First-principles data

Crystal; Theory; Remark; Intrinsic carrier concentration n_i at T = 600 K [per cm³]; Intrinsic carrier concentration n_i at T = 900 K [per cm³]
ReO3-type uranium trioxide; r²SCAN + SOC; The undoped crystal's own electrons and holes change the coefficient by 10 μV/K or more up to 10¹⁸ per cm³ at 900 K, and the second set's often at heavier doping and lower temperature too. Those values hang on the gap, and on giving electrons and holes the same relaxation time. r2SCAN usually makes a gap too narrow. HSE06 gives these bands a gap of 2.39 eV; 1.6e+16; 8.5e+17